At the DD-PBE0 on HSE06 geometries level, Fe on Ga's site next to Sc on Ga's site in wurtzite GaN (P63mc) (charge +1, spin 2, about C1 symmetry, nucleus: Ga with 4 N at 1.93 to 1.99 Å, 3.19 Å from the atom with the most spin) shows a CQ(⁶⁹Ga) of 15.7 MHz and a site spin magnetisation (Voronoi-cell integration) of 0.013 electrons.